First-principles data

| compound | space group | case | method | remark | E$_{surf}$ [J m-2] |
|---|---|---|---|---|---|
| tetragonal SiTe$_{2}$ | I$\bar{4}$2d | (110) surface plane, film thickness 11.1 Å | PET-MAD-S 1.6 (machine-learned potential) | - | 0.44 |
| PdNiGeSi | Pmm2 | (110) surface, 7.1 Å film | MACE-MPA-0 (machine-learned potential) | - | 0.65 |
| gupeiite (Fe$_{3}$Si) | - | (110) surface plane, film thickness 9.9 Å | r²SCAN | doubtful: it includes the strain energy of another functional's geometry | 2.18 |
| rhombohedral PdAuAl$_{4}$ | R$\bar{3}$m | (11$\bar{2}$0) surface plane, film thickness 8.5 Å | PW91 | doubtful: it includes the strain energy of another functional's geometry | 1.19 |
| trigonal Fe$_{2}$VN$_{3}$ | P3m1 | (11$\bar{2}$0) surface plane, film thickness 4.5 Å | MACE-MPA-0 (machine-learned potential) | - | 1.16 |
| orthorhombic BAlN$_{2}$ | Pmn2$_{1}$ | (010) surface plane, film thickness 10.1 Å | PET-MAD-S 1.6 (machine-learned potential) | - | 6.06 |
| hexagonal LaYAl$_{6}$ | P$\bar{6}$m2 | (11$\bar{2}$0) surface plane, film thickness 12.9 Å | PBEsol | - | 1.30 |
| cubic TiMoRe$_{2}$ | Fm$\bar{3}$m | (110) surface plane, film thickness 4.4 Å | r²SCAN+SOC | doubtful: it includes the strain energy of another functional's geometry | 3.00 |
| orthorhombic W$_{3}$MoSi$_{8}$ | Immm | (010) surface plane, film thickness 3.9 Å | r²SCAN | doubtful: it includes the strain energy of another functional's geometry | 2.56 |
| Zr2Fe | I4/mcm | (101) surface, 10.4 Å film | r²SCAN+rVV10 | doubtful: it includes the strain energy of another functional's geometry | 2.15 |
| tetragonal CuInTe$_{2}$ | I$\bar{4}$2d | (110) surface plane, film thickness 8.9 Å | SevenNet-l3i5 (machine-learned potential) | - | 0.26 |
| tetragonal KLaTiO$_{4}$ | P4/nmm | (100) surface plane, film thickness 7.6 Å | LDA | doubtful: it includes the strain energy of another functional's geometry | 1.07 |
| ε-CoSi | - | (001) surface plane, film thickness 6.6 Å | SevenNet-l3i5 (machine-learned potential) | - | 1.56 |
| trigonal Co$_{2}$Cu | P$\bar{3}$m1 | (11$\bar{2}$0) surface plane, film thickness 3.7 Å | MEAM (force field) | - | 1.88 |
| trigonal GaAlNP | P3m1 | (11$\bar{2}$0) surface plane, film thickness 6.9 Å | r²SCAN | doubtful: it includes the strain energy of another functional's geometry | 0.40 |
| zinc-blende GaN | F-43m | (110) surface, 14.6 Å film | PBE | doubtful: it includes the strain energy of another functional's geometry | 1.88 |